glassy TiSi₂O₆, one Ne atom by r2SCAN+rVV10 (remark: not checked against measurements; a learned potential made the glass) => overall permeation barrier along the optimal minimum-energy path (MEP) through the glass, referenced to the isolated gas species (5-cell median) 0.36 eV, zero-point-corrected permeation barrier (maximum along the most favorable pathway through the glass, referenced to the isolated gas-phase species, median of 5 simulation cells) 0.39 eV